According to ωB97X-D3(BJ), the transition state of the gas-phase reaction Hf(CH3O)(MeCp)2(CH3) + HOSiH2OSiH2OH → Hf(OSiH2OSiH2OH)(MeCp)2(CH3) + CH3OH (singlet path; path: proton relay through the neighboring OH; second reactant: a molecular model of a pair of neighbouring silanols; surface modeled: silica) has a length of the forming Hf–O bond of 2.28 Å, a Hf–O Mayer bond order (forming bond) of 0.32, a H-O distance of the shorter forming bond of 1.19 Å, a Mayer BO of the shorter forming H-O bond of 0.50, a longer forming H-O bond length of 1.58 Å and a Mayer bond order, H-O, longer of the forming bonds of 0.20.

According to hybrid DFT (HSE06), B on C's site next to Ge on C's site in C in Fd-3m (charge 0, spin 1/2, about C3v symmetry, nucleus: C with 4 C at 1.53 to 1.55 Å, 2.29 Å from the atom with the most spin, mean of 3 alike) has a ¹³C Fermi contact term a of 25.2 MHz, a ¹³C anisotropic hyperfine parameter b (A∥ = a + 2b) of 5.75 MHz, a N↑ − N↓ in the atom's Voronoi cell of 0.042 electrons, a site-projected net spin of s character (PAW sphere) of 0.004 electrons and an integrated p spin density inside the atomic PAW sphere of 0.027 electrons.

According to PBEsol on r²SCAN geometries, Ga_Nb in Nb4N3 in I4/mmm (the lowest of the inequivalent sites, rich limits set by the pure elements or spontaneous vacancies, ignoring other compounds) (remark: not checked against measurements) has a dissolution energy of Ga from bulk Ga (Nb-rich) of 2.73 eV and a dissolution energy of Ga from bulk Ga (N-rich) of 0.70 eV.

According to rev-vdW-DF2, the band of the bend of OH bonded to Si (the highest in wavenumber of 3 such; one mode per cell) at the reacting site before the step O-H* + SiMe2(NMe2)2 → O-SiMe(NMe2)2* + CH4 on amorphous SiO2 with 4.1 OH per nm² (1.5 nm² cell) (remark: such values missed their lab check in r2SCAN+rVV10; one small patch, and a learned potential made the glass) has a harmonic wavenumber of 1143 cm⁻¹.

At the PBE0-D3(BJ)//ωB97X-D3(BJ) level, the SiH(CH2)(CH3)2 + CHF3 abstraction channel of the gas-phase SiH(CH3)3 + CF3 reaction shows a molar reaction enthalpy ΔrH at T = 298 K of -14.0 kJ/mol.

At the PBEsol on HSE06 geometries level, the Si_Al-Si_Al associate in theta-Al2O3 (charge +1, spin 1/2, on the Al site with 4 O at a mean 1.77 Å and the Al site with 4 O at a mean 1.77 Å, about Cs symmetry, nucleus: O with 1 Si at 1.67 Å and 2 Al at 1.92 Å, 1.67 Å from the atom with the most spin, mean of 2 alike) (remark: this charge is never the stable one; the sign means little, as η is near 1) shows a ¹⁷O nuclear quadrupole coupling e²Qq/h of -3.68 MHz.

According to hybrid DFT (HSE06), K_Ga in luzonite Ga3AlAs4 in P-43m (an ordered alloy) has a r_min(K–As), charge state q = +1 of 2.95 Å, a potassium displacement from the lattice site in the +1 charge state of 1.05 Å, a r_min(K–As), charge state q = 0 of 2.87 Å, a potassium displacement from the lattice site in the 0 charge state of 0.85 Å, a r_min(K–As), charge state q = -1 of 2.85 Å and a potassium displacement from the lattice site in the -1 charge state of 0.92 Å.

At the rev-vdW-DF2 on r²SCAN+rVV10 geometries level, the reaction Ta-O + HCl → Ta-Cl + H-O of one molecule with one Ta-O bond in vitreous Ta2O5 (at one 1.89 Å bond picked for a low transition state, with the attacked Ta bonded to 5 O, and the leaving O to 2 Ta at an angle of 160° to the bond) (remark: the same calculation in r2SCAN+rVV10 missed its lab check on reaction energies; a learned potential made the glass; the search is unsure in glasses with a metal; the attacked bond doesn't fully break) shows an overall reaction energy from the free gas molecule and guest-free glass to the product (negative if downhill) of 0.22 eV.

According to r²SCAN+rVV10 with HSE06 band edges + a hydrogenic model with r²SCAN's band mass, K_i in alpha-Sb2Te3 (remark: an unsure finite-size correction; a lower state may be missing; spin-orbit coupling matters here, and is left out; this method missed its lab check) has a transition level ε(+/0) measured from the VBM of 0.43 eV and a transition level ε(+/0) measured down from the CBM of 0.00 eV.

At the r²SCAN on r²SCAN+rVV10 geometries level, a surface O atom (bonded to H and Si, and to Ga of the adsorbate; accepting an H bond from N, donating an H bond to N; 0.1 Å below the adsorbate-free surface's top heavy atom) beside intact adsorbed GaMe3 on β-Si3N4(0001) (6.0 OH/nm², 6.0 NH/nm²) (coverage 0.67 per nm²) (remark: the surface is metastable, as it has a lower form) shows an initial-state Bader charge of O (no core hole) of -1.51 e and a Bader charge on O in the core-hole state, including the charge of the hole of -0.93 e.

At the ωB97M-V/C-PCM//B3LYP-D4 level, aqueous-phase Si–N bond cleavage by H2O in the silicon nitride model cluster Si(NH2)2(OH)-NHSiH3 (1 further explicit water, in pure water, associative path) (remark: this method missed its lab check; in ωB97M-V/SMD it lies below a neighboring minimum, so is no barrier from that side) shows a relative free energy of the second transition structure (H transfer) at 25 °C, with the sum of the isolated reactants set to zero of 52.9 kJ/mol and a TS3 free energy referenced to the free reactants (H transfer, 25 °C) of 54.7 kJ/mol.

According to PBEsol + non-self-consistent spin-orbit coupling on rescaled r²SCAN geometries, a free-standing 1.78 nm thick (111) film of OsSi in Pm-3m (21 atomic layers, both faces Si-terminated) has an electronic density of states at the Fermi energy, N(EF) of 0.277 states/(eV atom).

According to r²SCAN+rVV10//rev-vdW-DF2, the reaction Ta(CH3)3Cl2* → Ta(CH3)3Cl* + Cl* on Si-terminated TaSi2(10-12) precovered with 17.7 Ta per nm² (1.53 nm² cell) (remark: the same calculation in rev-vdW-DF2 missed its lab check on clean surfaces' barriers; the surface itself rearranges; it may split as it lands; the layer has a lower arrangement that the search missed; the barrier may be far too high, as the path may not begin at the reactant's lowest pose) has an activation energy from the adsorbed reactant of 0.32 eV.

At the DFT (PBEsol) level, the band of the O-H stretch of hydrogen-bonded OH bonded to Ga and In (one mode per cell) at the reacting site after the step O-H* + O-AlCl2* → (O)2AlCl* + HCl (earlier: AlCl3 monomer binds at O-H and loses Cl as HCl) on OH-terminated amorphous InGaZnO4 (6.9 OH nm⁻²) (1.2 nm² cell) (remark: such values missed their lab check in r2SCAN+rVV10; one small patch, and a learned potential made the glass; other bonds also changed, which the equation doesn't show; the product may have lower forms) shows a harmonic wavenumber of 2678 cm⁻¹.

According to optB88-vdW on rev-vdW-DF2 geometries, an ordered monolayer of the thiol C6H5F9S (R-SH → RS* + H*, R = 1H,1H,2H,2H-perfluorohexyl, H* on a surface anion) on bare monoclinic HfO2(001) (3.79 molecules per nm², 1 per cell) (remark: this kind of calculation missed its lab check; such changes were mostly too negative; the surface may rebuild to a lower form) has a Φ_coated − Φ_uncoated (step in E_vac at zero band bending) of 0.34 eV.

According to HSE06 ΔSCF on r²SCAN+rVV10 geometries, a C atom (in C11H19O2; bonded to H and 2 C) of reacted 2,2,6,6-tetramethyl-3,5-heptanedione (enol) (split into C11H19O2 (on Zr) and H (on O)) on hydroxylated monoclinic ZrO2(-111) surface (4.5 bridging OH/nm²) (coverage 0.56 per nm²) (remark: not checked against measurements; other products may be lower) has a core-level C 1s binding-energy shift (relative to C bonded to H and 2 C in gaseous Hthd) of -0.80 eV.